Simulation summary

r2SCAN predicts that the 197Au Mössbauer effect in LaAg2Au2 [I4/mmm, #139] has a quadrupole splitting ΔEQ of Au of -3.03 mm/s, a Vzz(Au) of -28.6 ×10²¹ V/m² and a quadrupole asymmetry parameter for gold of 0.00.
r2SCAN predicts that the 193Ir Mössbauer effect in IrSbTe [P21/c, #14] has a quadrupole splitting ΔEQ of Ir of -1.17 mm/s, a Vzz(Ir) of -6.93 ×10²¹ V/m² and a quadrupole asymmetry parameter for iridium of 0.77.
r2SCAN predicts that the 193Ir Mössbauer effect in Ti6IrC4 [Cmcm, #63] has a quadrupole splitting ΔEQ of Ir of -3.79 mm/s, a Vzz(Ir) of -24.6 ×10²¹ V/m² and a quadrupole asymmetry parameter for iridium of 0.01.
r2SCAN predicts that the 193Ir Mössbauer effect in Y2Ni4IrGa3 [P-4m2, #115] has a quadrupole splitting ΔEQ of Ir of -1.63 mm/s, a Vzz(Ir) of -10.6 ×10²¹ V/m² and a quadrupole asymmetry parameter for iridium of 0.00.
r2SCAN predicts that the 193Ir Mössbauer effect in CaRhIrSn2 [P4/nmm, #129] has a quadrupole splitting ΔEQ of Ir of -1.19 mm/s, a Vzz(Ir) of -7.75 ×10²¹ V/m² and a quadrupole asymmetry parameter for iridium of 0.00.
r2SCAN predicts that the 197Au Mössbauer effect in HfRh2Au [P4/mmm, #123] has a quadrupole splitting ΔEQ of Au of -0.85 mm/s, a Vzz(Au) of -7.97 ×10²¹ V/m² and a quadrupole asymmetry parameter for gold of 0.00.
r2SCAN predicts that the 197Au Mössbauer effect in Sr2AuZn [Amm2, #38] has a quadrupole splitting ΔEQ of Au of 1.96 mm/s, a Vzz(Au) of 16.8 ×10²¹ V/m² and a quadrupole asymmetry parameter for gold of 0.80.
r2SCAN predicts that the 197Au Mössbauer effect in SrLa2Au2 [P4/mbm, #127] has a quadrupole splitting ΔEQ of Au of 1.59 mm/s, a Vzz(Au) of 14.8 ×10²¹ V/m² and a quadrupole asymmetry parameter for gold of 0.30.
r2SCAN+rVV10 predicts that the 197Au Mössbauer effect in CsZnAuS2 [Cmme, #67] has a quadrupole splitting ΔEQ of Au of -5.59 mm/s, a Vzz(Au) of -49.9 ×10²¹ V/m² and a quadrupole asymmetry parameter for gold of 0.59.
r2SCAN gives the 197Au Mössbauer effect in ZrAuB [Cmcm, #63] a quadrupole splitting ΔEQ of Au of -0.97 mm/s, a Vzz(Au) of -9.00 ×10²¹ V/m² and a quadrupole asymmetry parameter for gold of 0.29.
r2SCAN predicts that the 193Ir Mössbauer effect in LaIrGeO [P4/nmm, #129] has a quadrupole splitting ΔEQ of Ir of 2.63 mm/s, a Vzz(Ir) of 17.0 ×10²¹ V/m² and a quadrupole asymmetry parameter for iridium of 0.00.
r2SCAN+rVV10 gives the 197Au Mössbauer effect in La3AuSiSe7 [P63, #173] a quadrupole splitting ΔEQ of Au of 3.68 mm/s, a Vzz(Au) of 34.7 ×10²¹ V/m² and a quadrupole asymmetry parameter for gold of 0.00.
r2SCAN predicts that the 197Au Mössbauer effect in Mg8AuZn2 [C2/m, #12] has a quadrupole splitting ΔEQ of Au of -0.91 mm/s, a Vzz(Au) of -8.06 ×10²¹ V/m² and a quadrupole asymmetry parameter for gold of 0.63.
r2SCAN predicts that the 197Au Mössbauer effect in Mg4Au2Ga3 [P-1, #2] has a quadrupole splitting ΔEQ of Au of 1.75 mm/s, a Vzz(Au) of 14.4 ×10²¹ V/m² and a quadrupole asymmetry parameter for gold of 0.97.
r2SCAN predicts that the 197Au Mössbauer effect in Mg3Ni2AuIn3 [P-62m, #189] has a quadrupole splitting ΔEQ of Au of 1.85 mm/s, a Vzz(Au) of 17.5 ×10²¹ V/m² and a quadrupole asymmetry parameter for gold of 0.00.
r2SCAN gives the 193Ir Mössbauer spectrum of Ti2Ni2Ir2GaAl [P-4m2] a quadrupole splitting ΔEQ of Ir of -1.41 mm/s, a Vzz(Ir) of -9.02 ×10²¹ V/m² and a quadrupole asymmetry parameter for iridium of 0.27.
r2SCAN gives the 193Ir Mössbauer effect in Y4Ir2Zn [R-3m, #166] a quadrupole splitting ΔEQ of Ir of 0.02 mm/s.
r2SCAN gives the 197Au Mössbauer effect in YAuZn4 [Cmcm, #63] a quadrupole splitting ΔEQ of Au of -1.99 mm/s, a Vzz(Au) of -18.3 ×10²¹ V/m² and a quadrupole asymmetry parameter for gold of 0.39.
r2SCAN predicts that the 193Ir Mössbauer effect in Sc3Ir2Zn [Cmmm, #65] has a quadrupole splitting ΔEQ of Ir of -0.40 mm/s, a Vzz(Ir) of -2.61 ×10²¹ V/m² and a quadrupole asymmetry parameter for iridium of 0.03.
r2SCAN predicts that the 193Ir Mössbauer effect in BaIr2Al9 [P6/mmm, #191] has a quadrupole splitting ΔEQ of Ir of -1.55 mm/s, a Vzz(Ir) of -10.1 ×10²¹ V/m² and a quadrupole asymmetry parameter for iridium of 0.00.
r2SCAN predicts that the 193Ir Mössbauer effect in WNi2Ir [I-4m2, #119] has a quadrupole splitting ΔEQ of Ir of -1.20 mm/s, a Vzz(Ir) of -7.80 ×10²¹ V/m² and a quadrupole asymmetry parameter for iridium of 0.00.
r2SCAN gives the 197Au Mössbauer effect in LaAuAsF [P4/nmm, #129] a quadrupole splitting ΔEQ of Au of -0.02 mm/s, a Vzz(Au) of -0.23 ×10²¹ V/m² and a quadrupole asymmetry parameter for gold of 0.00.
r2SCAN gives the 193Ir Mössbauer spectrum of Mg3IrCu2In3 [P-62m] a quadrupole splitting ΔEQ of Ir of 0.05 mm/s.
r2SCAN predicts that the 197Au Mössbauer spectrum of Mn3Pd3Au2 [Pmmm] has a quadrupole splitting ΔEQ of Au of 0.97 mm/s, a Vzz(Au) of 8.52 ×10²¹ V/m² and a quadrupole asymmetry parameter for gold of 0.69.